Computed values

r2SCAN+rVV10 run on SiF4 on chlorinated rutile TiO2(110) (2.6 terminal Cl and 2.6 bridging Cl per nm²), molecularly adsorbed at 0.87 per nm² (remark: at best metastable, as a reacted form is lower in r2SCAN+rVV10) finished: net atoms-in-molecules (Bader) charge on the adsorbate = -0.02 e, VL shift upon adsorption = -0.28 eV